First-principles data

Within r2SCAN, scheelite yttrium lithium fluoride is found to have a net magnetization of 0.00 μB/atom.
Within r²SCAN+U, Ba₃Mo₂O₈ (C2, #5) is found to have a volume of 16.9 Å³/atom.
Fe₃ScO₆ (Pna2₁, #33) was studied in r²SCAN+U, where its shear modulus equals 67 GPa and its Young modulus equals 178 GPa.
Within r2SCAN, Y₂RuO₅ (Pnma, #62) is found to have a ρ_calc of 5.46 g/cc, a formation energy with respect to competing phases of 164 meV atom⁻¹ and an energy of cohesion of 6.34 eV per atom.